Relaxed structures from a DFT study of trisilylamine adsorbed on GaN(0001), with OH on three in four of the top Ga atoms and H2O on the rest

They can include metastable forms and reference structures, such as a clean host or a free molecule. Learned potentials proposed many of the starting structures, and made any amorphous part.

A slab (Ga48H33N49O12Si3), relaxed in r2SCAN+rVV10 with the first 57 atoms held:
145
Lattice="11.0056 0 0 -5.5028 9.5311 0 0 0 33" pbc="T T F"
H 1.828 0.011 5
H -0.904 1.588 5.001
H 1.827 3.166 5.001
H 7.331 3.188 5
H 4.599 4.765 5.001
H 7.33 6.343 5
H 1.828 6.365 5.001
H -0.904 7.942 5.001
H 1.827 9.52 5.001
N 7.339 0.003 6.021
N 4.586 1.588 5.954
N 10.085 1.588 6.021
N 1.836 3.18 6.021
N 7.339 3.174 6.02
N -0.917 4.766 5.954
N 4.582 4.765 6.021
N -3.667 6.357 6.02
N 1.836 6.351 6.021
N -0.921 7.942 6.021
N 4.586 7.942 5.954
N -3.667 9.528 6.02
Ga 3.708 0.068 6.604
Ga 0.917 1.588 6.64
Ga 6.341 1.589 6.604
Ga 3.708 3.109 6.604
Ga -1.795 3.245 6.604
Ga 0.839 4.766 6.604
Ga 6.42 4.765 6.64
Ga -1.795 6.286 6.604
Ga 3.708 6.422 6.604
Ga 0.917 7.942 6.64
Ga 6.342 7.943 6.604
Ga 3.708 9.463 6.603
N 3.668 0 8.56
N 9.171 0 8.56
N 0.917 1.589 8.56
N 6.42 1.589 8.56
N -1.834 3.177 8.56
N 3.668 3.177 8.56
N 0.917 4.766 8.56
N 6.42 4.766 8.56
N -1.834 6.354 8.56
N 3.668 6.354 8.56
N -4.586 7.943 8.56
N 0.917 7.943 8.56
Ga 1.834 0 9.198
Ga 7.337 0 9.198
Ga -0.917 1.589 9.198
Ga 4.586 1.589 9.198
Ga 1.834 3.177 9.198
Ga 7.337 3.177 9.198
Ga -0.917 4.766 9.198
Ga 4.586 4.766 9.198
Ga -3.668 6.354 9.198
Ga 1.834 6.354 9.198
Ga -0.917 7.943 9.198
Ga 4.586 7.943 9.198
N -0.914 1.603 11.133
N 1.836 3.172 11.143
N 7.336 3.163 11.143
N -0.916 4.774 11.143
N 4.586 4.77 11.141
N 7.34 6.341 11.134
N 1.828 6.355 11.143
N -0.913 7.941 11.146
N 4.585 7.954 11.136
N -3.667 9.526 11.131
N 1.825 9.526 11.149
N 4.589 1.59 11.152
Ga 9.168 0.021 11.772
Ga 0.917 1.576 11.778
Ga 6.419 1.581 11.821
Ga -1.833 3.191 11.795
Ga 3.672 3.178 11.783
Ga 0.913 4.763 11.79
Ga 6.427 4.753 11.78
Ga -1.836 6.357 11.805
Ga 3.664 6.368 11.766
Ga -4.579 7.932 11.767
Ga 0.914 7.937 11.818
Ga -1.836 9.528 11.79
N 9.179 0.04 13.707
N 0.927 1.567 13.711
N -1.833 3.204 13.731
N 3.674 3.196 13.749
N 0.921 4.75 13.739
N 6.419 4.736 13.711
N 3.675 6.387 13.711
N 6.424 7.92 13.7
N -1.846 9.53 13.725
N 6.415 1.567 13.791
N -1.85 6.359 13.75
N 0.916 7.921 13.771
Ga 1.828 3.158 14.301
Ga 4.598 4.791 14.284
Ga 4.598 7.98 14.267
Ga -0.904 1.625 14.366
Ga 4.567 1.577 14.387
Ga 7.351 3.166 14.4
Ga -0.92 4.778 14.412
Ga 1.847 6.334 14.393
Ga 7.32 6.336 14.378
Ga -0.936 7.947 14.401
Ga -3.673 9.508 14.371
Ga 1.857 9.505 14.405
O 4.258 1.652 16.212
O -0.63 1.831 16.169
O 1.945 2.828 16.213
O 7.561 3.28 16.22
O -0.736 5.114 16.206
O 4.603 5.061 16.201
O 2.192 6.11 16.19
O 6.955 6.243 16.191
O -1.016 8.189 16.217
O 4.665 8.235 16.188
O -3.959 9.38 16.195
O 2.253 9.376 16.202
H 2.801 2.289 16.381
H 3.735 5.525 16.426
H 5.422 5.63 16.391
H 5.52 8.749 16.387
H 3.837 8.75 16.424
H 1.147 2.307 16.479
H 7.434 5.478 16.549
H 4.305 0.753 16.577
H 9.544 2.029 16.621
H 1.437 5.684 16.623
H -3.327 8.746 16.569
H 6.837 2.855 16.697
H -0.955 7.329 16.659
H 1.576 8.891 16.69
H -1.017 4.382 16.769
H -2.592 6.215 18.433
H 8.663 1.815 18.569
H 1.395 4.383 18.589
H -0.238 6.548 18.949
H 0.547 2.134 18.993
H 7.265 3.707 19.21
N -1.157 4.11 19.189
Si -1.477 5.819 19.321
Si 0.48 3.557 19.409
Si 8.541 2.993 19.462
H -1.838 6.193 20.714
H 0.906 3.657 20.83
H 8.541 2.498 20.864

A slab (Ga48H33N49O12Si3), relaxed in r2SCAN+rVV10 with the first 57 atoms held:
145
Lattice="11.0056 0 0 -5.5028 9.5311 0 0 0 33" pbc="T T F"
H 1.828 0.011 5
H -0.904 1.588 5.001
H 1.827 3.166 5.001
H 7.331 3.188 5
H 4.599 4.765 5.001
H 7.33 6.343 5
H 1.828 6.365 5.001
H -0.904 7.942 5.001
H 1.827 9.52 5.001
N 7.339 0.003 6.021
N 4.586 1.588 5.954
N 10.085 1.588 6.021
N 1.836 3.18 6.021
N 7.339 3.174 6.02
N -0.917 4.766 5.954
N 4.582 4.765 6.021
N -3.667 6.357 6.02
N 1.836 6.351 6.021
N -0.921 7.942 6.021
N 4.586 7.942 5.954
N -3.667 9.528 6.02
Ga 3.708 0.068 6.604
Ga 0.917 1.588 6.64
Ga 6.341 1.589 6.604
Ga 3.708 3.109 6.604
Ga -1.795 3.245 6.604
Ga 0.839 4.766 6.604
Ga 6.42 4.765 6.64
Ga -1.795 6.286 6.604
Ga 3.708 6.422 6.604
Ga 0.917 7.942 6.64
Ga 6.342 7.943 6.604
Ga 3.708 9.463 6.603
N 3.668 0 8.56
N 9.171 0 8.56
N 0.917 1.589 8.56
N 6.42 1.589 8.56
N -1.834 3.177 8.56
N 3.668 3.177 8.56
N 0.917 4.766 8.56
N 6.42 4.766 8.56
N -1.834 6.354 8.56
N 3.668 6.354 8.56
N -4.586 7.943 8.56
N 0.917 7.943 8.56
Ga 1.834 0 9.198
Ga 7.337 0 9.198
Ga -0.917 1.589 9.198
Ga 4.586 1.589 9.198
Ga 1.834 3.177 9.198
Ga 7.337 3.177 9.198
Ga -0.917 4.766 9.198
Ga 4.586 4.766 9.198
Ga -3.668 6.354 9.198
Ga 1.834 6.354 9.198
Ga -0.917 7.943 9.198
Ga 4.586 7.943 9.198
N -0.912 1.602 11.133
N 1.836 3.173 11.144
N 7.336 3.163 11.145
N -0.916 4.774 11.141
N 4.586 4.77 11.143
N 7.338 6.34 11.133
N 1.829 6.356 11.141
N -0.913 7.942 11.144
N 4.585 7.955 11.136
N -3.667 9.526 11.13
N 1.824 9.528 11.149
N 4.59 1.592 11.154
Ga 9.168 0.022 11.771
Ga 0.918 1.576 11.779
Ga 6.419 1.582 11.827
Ga -1.831 3.19 11.792
Ga 3.671 3.179 11.786
Ga 0.914 4.764 11.788
Ga 6.427 4.753 11.784
Ga -1.838 6.357 11.8
Ga 3.664 6.368 11.766
Ga -4.578 7.931 11.766
Ga 0.914 7.938 11.814
Ga -1.835 9.529 11.789
N 3.66 0 13.721
N 9.178 0.041 13.705
N 0.93 1.567 13.712
N -1.829 3.202 13.727
N 6.419 4.734 13.718
N 0.922 4.755 13.735
N -1.853 6.357 13.742
N 3.675 6.389 13.712
N 6.427 7.919 13.698
N 6.414 1.569 13.803
N 3.67 3.199 13.754
N 0.916 7.922 13.764
Ga 1.824 3.163 14.305
Ga 4.596 4.793 14.287
Ga 4.6 7.983 14.262
Ga -0.901 1.623 14.365
Ga 4.561 1.579 14.395
Ga 7.357 3.166 14.403
Ga -0.918 4.781 14.401
Ga 1.846 6.338 14.391
Ga 7.321 6.338 14.383
Ga -0.936 7.946 14.389
Ga -3.667 9.508 14.37
Ga 1.857 9.502 14.407
O 4.212 1.67 16.208
O -0.633 1.799 16.174
O 1.885 2.865 16.226
O 7.628 3.298 16.219
O -0.712 5.092 16.199
O 4.594 5.079 16.205
O 2.168 6.114 16.194
O 6.973 6.229 16.201
O -1.028 8.148 16.206
O 4.7 8.236 16.177
O 2.244 9.34 16.201
O -3.946 9.367 16.194
H 2.719 2.31 16.407
H 3.724 5.54 16.427
H 5.409 5.648 16.398
H 5.568 8.74 16.373
H 3.884 8.752 16.433
H 1.06 2.367 16.473
H 7.412 5.428 16.53
H 4.289 0.79 16.608
H 9.552 2.083 16.601
H 1.422 5.651 16.605
H -0.986 7.269 16.615
H -3.294 8.753 16.566
H 6.95 2.845 16.736
H -1.195 4.457 16.737
H 1.592 8.808 16.679
H 6.294 1.556 18.181
H 3.541 7.615 18.53
H -0.845 6.953 18.73
H 8.553 0.921 18.878
H -1.355 9.337 18.953
N 1.164 8.638 19.113
Si 7.103 0.792 19.163
H 1.77 6.101 19.251
Si 2.386 7.438 19.437
Si -0.498 8.219 19.418
H 6.832 1.371 20.506
H 2.879 7.535 20.836
H -0.743 8.018 20.872

A slab (Ga48H33N49O12Si3), relaxed in r2SCAN+rVV10 with the first 57 atoms held:
145
Lattice="11.0056 0 0 -5.5028 9.5311 0 0 0 33" pbc="T T F"
H 1.828 0.011 5
H -0.904 1.588 5.001
H 1.827 3.166 5.001
H 7.331 3.188 5
H 4.599 4.765 5.001
H 7.33 6.343 5
H 1.828 6.365 5.001
H -0.904 7.942 5.001
H 1.827 9.52 5.001
N 7.339 0.003 6.021
N 4.586 1.588 5.954
N 10.085 1.588 6.021
N 1.836 3.18 6.021
N 7.339 3.174 6.02
N -0.917 4.766 5.954
N 4.582 4.765 6.021
N -3.667 6.357 6.02
N 1.836 6.351 6.021
N -0.921 7.942 6.021
N 4.586 7.942 5.954
N -3.667 9.528 6.02
Ga 3.708 0.068 6.604
Ga 0.917 1.588 6.64
Ga 6.341 1.589 6.604
Ga 3.708 3.109 6.604
Ga -1.795 3.245 6.604
Ga 0.839 4.766 6.604
Ga 6.42 4.765 6.64
Ga -1.795 6.286 6.604
Ga 3.708 6.422 6.604
Ga 0.917 7.942 6.64
Ga 6.342 7.943 6.604
Ga 3.708 9.463 6.603
N 3.668 0 8.56
N 9.171 0 8.56
N 0.917 1.589 8.56
N 6.42 1.589 8.56
N -1.834 3.177 8.56
N 3.668 3.177 8.56
N 0.917 4.766 8.56
N 6.42 4.766 8.56
N -1.834 6.354 8.56
N 3.668 6.354 8.56
N -4.586 7.943 8.56
N 0.917 7.943 8.56
Ga 1.834 0 9.198
Ga 7.337 0 9.198
Ga -0.917 1.589 9.198
Ga 4.586 1.589 9.198
Ga 1.834 3.177 9.198
Ga 7.337 3.177 9.198
Ga -0.917 4.766 9.198
Ga 4.586 4.766 9.198
Ga -3.668 6.354 9.198
Ga 1.834 6.354 9.198
Ga -0.917 7.943 9.198
Ga 4.586 7.943 9.198
N -0.913 1.601 11.132
N 1.837 3.172 11.143
N 7.335 3.162 11.143
N -0.916 4.774 11.141
N 4.587 4.77 11.143
N 7.339 6.341 11.133
N 1.828 6.356 11.142
N -0.911 7.944 11.145
N 4.585 7.955 11.136
N -3.667 9.526 11.131
N 4.589 1.591 11.153
N 1.824 9.526 11.151
Ga 9.168 0.021 11.773
Ga 0.918 1.576 11.78
Ga 6.417 1.581 11.825
Ga -1.833 3.19 11.79
Ga 3.672 3.178 11.786
Ga 0.914 4.764 11.787
Ga 6.429 4.753 11.782
Ga -1.836 6.359 11.798
Ga 3.664 6.369 11.765
Ga -4.579 7.931 11.768
Ga 0.914 7.937 11.821
Ga -1.836 9.529 11.791
N 3.657 0.001 13.724
N 9.179 0.04 13.708
N 0.928 1.568 13.713
N -1.833 3.202 13.722
N 6.425 4.736 13.714
N 0.921 4.752 13.733
N -1.849 6.363 13.739
N 3.675 6.388 13.711
N 6.425 7.918 13.702
N 6.41 1.566 13.797
N 3.672 3.199 13.755
N 0.917 7.919 13.776
Ga 1.825 3.162 14.303
Ga 4.602 4.794 14.281
Ga 4.598 7.981 14.267
Ga -0.904 1.626 14.365
Ga 4.561 1.579 14.395
Ga 7.355 3.162 14.403
Ga -0.922 4.782 14.39
Ga 1.849 6.331 14.396
Ga 7.328 6.337 14.377
Ga -0.938 7.948 14.399
Ga -3.672 9.508 14.373
Ga 1.857 9.505 14.408
O 4.222 1.66 16.214
O -0.649 1.836 16.172
O 1.893 2.854 16.227
O 7.602 3.242 16.22
O -0.775 5.1 16.19
O 4.672 5.074 16.19
O 2.203 6.07 16.187
O 6.997 6.244 16.201
O -1.055 8.186 16.212
O 4.672 8.23 16.188
O -3.965 9.383 16.195
O 2.258 9.363 16.203
H 2.736 2.304 16.403
H 3.819 5.532 16.447
H 5.512 5.629 16.373
H 3.844 8.745 16.426
H 5.528 8.746 16.385
H 1.079 2.344 16.478
H 4.273 0.765 16.586
H 9.518 2.07 16.595
H 7.522 5.513 16.564
H 1.463 5.615 16.618
H -3.324 8.76 16.569
H 6.886 2.825 16.71
H -1.04 4.329 16.703
H -0.988 7.333 16.665
H 1.583 8.881 16.697
H 0.869 7.787 18.287
H 3.473 4.211 18.463
H -0.872 3.74 18.656
H 3.115 7.072 18.934
H -1.313 6.102 19.07
N 1.181 5.325 19.207
H 1.702 2.772 19.316
Si 1.669 6.994 19.253
Si 2.38 4.086 19.452
Si -0.491 4.93 19.459
H 1.445 7.583 20.6
H 2.972 4.172 20.813
H -0.77 4.605 20.883

A slab (Ga48H33N49O12Si3), relaxed in r2SCAN+rVV10 with the first 57 atoms held:
145
Lattice="11.0056 0 0 -5.5028 9.5311 0 0 0 33" pbc="T T F"
H 1.828 0.011 5
H -0.904 1.588 5.001
H 1.827 3.166 5.001
H 7.331 3.188 5
H 4.599 4.765 5.001
H 7.33 6.343 5
H 1.828 6.365 5.001
H -0.904 7.942 5.001
H 1.827 9.52 5.001
N 7.339 0.003 6.021
N 4.586 1.588 5.954
N 10.085 1.588 6.021
N 1.836 3.18 6.021
N 7.339 3.174 6.02
N -0.917 4.766 5.954
N 4.582 4.765 6.021
N -3.667 6.357 6.02
N 1.836 6.351 6.021
N -0.921 7.942 6.021
N 4.586 7.942 5.954
N -3.667 9.528 6.02
Ga 3.708 0.068 6.604
Ga 0.917 1.588 6.64
Ga 6.341 1.589 6.604
Ga 3.708 3.109 6.604
Ga -1.795 3.245 6.604
Ga 0.839 4.766 6.604
Ga 6.42 4.765 6.64
Ga -1.795 6.286 6.604
Ga 3.708 6.422 6.604
Ga 0.917 7.942 6.64
Ga 6.342 7.943 6.604
Ga 3.708 9.463 6.603
N 3.668 0 8.56
N 9.171 0 8.56
N 0.917 1.589 8.56
N 6.42 1.589 8.56
N -1.834 3.177 8.56
N 3.668 3.177 8.56
N 0.917 4.766 8.56
N 6.42 4.766 8.56
N -1.834 6.354 8.56
N 3.668 6.354 8.56
N -4.586 7.943 8.56
N 0.917 7.943 8.56
Ga 1.834 0 9.198
Ga 7.337 0 9.198
Ga -0.917 1.589 9.198
Ga 4.586 1.589 9.198
Ga 1.834 3.177 9.198
Ga 7.337 3.177 9.198
Ga -0.917 4.766 9.198
Ga 4.586 4.766 9.198
Ga -3.668 6.354 9.198
Ga 1.834 6.354 9.198
Ga -0.917 7.943 9.198
Ga 4.586 7.943 9.198
N -0.912 1.601 11.132
N 1.836 3.173 11.144
N 7.336 3.163 11.145
N -0.916 4.774 11.14
N 4.586 4.769 11.142
N 7.338 6.34 11.132
N 1.829 6.357 11.142
N -0.912 7.941 11.144
N 4.584 7.955 11.135
N -3.667 9.525 11.13
N 4.59 1.592 11.154
N 1.824 9.529 11.151
Ga 9.168 0.021 11.772
Ga 0.919 1.575 11.778
Ga 6.418 1.584 11.828
Ga -1.831 3.19 11.792
Ga 3.671 3.178 11.787
Ga 0.913 4.765 11.787
Ga 6.427 4.753 11.783
Ga -1.838 6.357 11.799
Ga 3.664 6.368 11.765
Ga -4.58 7.931 11.766
Ga 0.915 7.939 11.818
Ga -1.835 9.528 11.788
N 9.179 0.04 13.706
N 0.932 1.566 13.709
N -1.827 3.201 13.726
N 6.42 4.734 13.717
N 0.92 4.756 13.734
N -1.854 6.357 13.74
N 3.675 6.387 13.711
N 6.423 7.919 13.698
N -1.844 9.529 13.72
N 6.411 1.573 13.806
N 3.671 3.197 13.755
N 0.918 7.924 13.771
Ga 1.823 3.164 14.301
Ga 4.597 4.792 14.286
Ga 4.598 7.981 14.266
Ga -0.899 1.622 14.363
Ga 4.556 1.576 14.398
Ga 7.359 3.168 14.403
Ga -0.918 4.781 14.401
Ga 1.848 6.337 14.392
Ga 7.32 6.338 14.38
Ga -0.938 7.944 14.39
Ga -3.669 9.507 14.37
Ga 1.857 9.508 14.406
O 4.194 1.629 16.21
O -0.616 1.8 16.172
O 1.866 2.872 16.219
O 7.641 3.331 16.216
O -0.714 5.088 16.2
O 4.592 5.07 16.203
O 2.189 6.101 16.189
O 6.972 6.237 16.198
O -1.045 8.132 16.21
O 4.663 8.234 16.187
O -3.951 9.352 16.192
O 2.265 9.402 16.2
H 2.683 2.304 16.412
H 3.715 5.528 16.42
H 5.4 5.645 16.398
H 5.522 8.742 16.385
H 3.841 8.761 16.421
H 1.027 2.386 16.459
H 7.397 5.426 16.524
H -3.341 8.685 16.543
H 4.226 0.732 16.582
H 9.577 2.099 16.602
H 1.442 5.655 16.615
H -0.998 7.248 16.606
H -1.254 4.49 16.728
H 1.589 8.947 16.718
H 7.01 2.834 16.752
H 6.386 1.704 18.202
H 0.894 8.411 18.597
H 2.05 1.633 18.693
H 4.429 3.005 18.89
H -1.252 7.29 18.907
H -3.522 8.749 19.056
N 4.321 0.389 19.184
Si 5.286 1.837 19.193
Si -0.375 8.391 19.369
Si 2.606 0.499 19.463
H 5.928 2.043 20.52
H -0.02 8.131 20.789
H 2.299 0.731 20.901

A slab (Ga48H33N49O12Si3), relaxed in r2SCAN+rVV10 with the first 57 atoms held:
145
Lattice="11.0056 0 0 -5.5028 9.5311 0 0 0 33" pbc="T T F"
H 1.828 0.011 5
H -0.904 1.588 5.001
H 1.827 3.166 5.001
H 7.331 3.188 5
H 4.599 4.765 5.001
H 7.33 6.343 5
H 1.828 6.365 5.001
H -0.904 7.942 5.001
H 1.827 9.52 5.001
N 7.339 0.003 6.021
N 4.586 1.588 5.954
N 10.085 1.588 6.021
N 1.836 3.18 6.021
N 7.339 3.174 6.02
N -0.917 4.766 5.954
N 4.582 4.765 6.021
N -3.667 6.357 6.02
N 1.836 6.351 6.021
N -0.921 7.942 6.021
N 4.586 7.942 5.954
N -3.667 9.528 6.02
Ga 3.708 0.068 6.604
Ga 0.917 1.588 6.64
Ga 6.341 1.589 6.604
Ga 3.708 3.109 6.604
Ga -1.795 3.245 6.604
Ga 0.839 4.766 6.604
Ga 6.42 4.765 6.64
Ga -1.795 6.286 6.604
Ga 3.708 6.422 6.604
Ga 0.917 7.942 6.64
Ga 6.342 7.943 6.604
Ga 3.708 9.463 6.603
N 3.668 0 8.56
N 9.171 0 8.56
N 0.917 1.589 8.56
N 6.42 1.589 8.56
N -1.834 3.177 8.56
N 3.668 3.177 8.56
N 0.917 4.766 8.56
N 6.42 4.766 8.56
N -1.834 6.354 8.56
N 3.668 6.354 8.56
N -4.586 7.943 8.56
N 0.917 7.943 8.56
Ga 1.834 0 9.198
Ga 7.337 0 9.198
Ga -0.917 1.589 9.198
Ga 4.586 1.589 9.198
Ga 1.834 3.177 9.198
Ga 7.337 3.177 9.198
Ga -0.917 4.766 9.198
Ga 4.586 4.766 9.198
Ga -3.668 6.354 9.198
Ga 1.834 6.354 9.198
Ga -0.917 7.943 9.198
Ga 4.586 7.943 9.198
N -0.922 1.608 11.152
N 4.591 1.595 11.174
N 1.839 3.169 11.168
N 7.328 3.177 11.163
N -0.916 4.767 11.168
N 4.579 4.767 11.172
N 7.342 6.342 11.167
N 1.825 6.35 11.163
N -0.914 7.949 11.159
N 4.595 7.944 11.162
N -3.669 9.53 11.159
N 1.835 9.519 11.157
Ga 3.669 0.005 11.782
Ga 9.179 0.014 11.76
Ga 0.907 1.583 11.78
Ga 6.433 1.577 11.786
Ga 3.668 3.176 11.803
Ga 9.157 3.191 11.799
Ga 0.916 4.755 11.793
Ga 6.411 4.76 11.792
Ga -1.823 6.361 11.789
Ga 3.659 6.364 11.775
Ga -4.572 7.935 11.779
Ga 0.914 7.937 11.796
N 9.203 0.022 13.716
N 0.895 1.571 13.738
N 3.672 0.021 13.761
N 6.452 1.545 13.774
N 9.127 3.207 13.789
N 0.918 4.734 13.786
N 6.393 4.76 13.787
N -1.813 6.377 13.773
N 3.655 6.389 13.759
N -4.552 7.922 13.784
N 0.912 7.928 13.776
N 3.671 3.175 13.852
Ga 4.623 1.576 14.326
Ga -3.642 6.327 14.329
Ga 4.61 7.968 14.277
Ga 1.838 0.007 14.363
Ga 10.07 1.617 14.361
Ga 1.811 3.135 14.354
Ga 7.295 3.156 14.392
Ga -0.92 4.776 14.379
Ga 4.56 4.804 14.353
Ga 1.818 6.34 14.368
Ga -0.917 7.972 14.384
Ga 1.889 9.481 14.362
O 1.773 0.113 16.239
O -0.818 1.84 16.224
O -0.996 8.361 16.247
O 2.332 9.251 16.184
O 4.934 1.365 16.338
O 1.612 2.732 16.318
O 6.875 3.232 16.266
O -0.963 5.035 16.264
O 4.169 5.012 16.293
O 7.601 5.877 16.286
O 1.971 6.172 16.252
O 4.656 8.202 16.258
H 1.897 1.765 16.427
H 7.191 4.985 16.425
H 3.211 5.489 16.387
H -2.407 5.652 16.405
H 3.753 8.684 16.402
H 4.822 0.357 16.495
H 0.63 2.587 16.476
H 5.399 8.8 16.498
H 1.215 5.667 16.59
H 1.731 8.638 16.628
H -3 9.116 16.6
H 9.358 1.684 16.691
H -0.996 4.17 16.702
H 4.792 5.549 16.808
H -0.676 7.652 16.82
Si 6.064 2.237 17.252
H 6.94 1.26 17.913
H 3.141 1.52 18.457
N 5.245 3.113 18.49
H 5.769 5.732 18.601
H 2.74 3.863 18.963
Si 3.675 2.722 19.132
H 7.552 4.216 19.137
Si 6.086 4.427 19.246
H -0.73 8.906 19.218
H -0.024 9.024 19.421
H 3.791 2.445 20.587
H 5.677 4.515 20.669
